DFT results

As3B5Sb2 in C2 | PET-MAD-S 1.6 (machine-learned potential) | bulk modulus 120 GPa
As2Bi3Ca3PSSe2 in P1 | DFT (r2SCAN) | bulk modulus 53 GPa
CuO2Zn in P3m1 | SevenNet-l3i5 (machine-learned potential) | bulk modulus 110 GPa
LaPt3Sb in I4mm | PET-OMat-S (machine-learned potential) | bulk modulus 122 GPa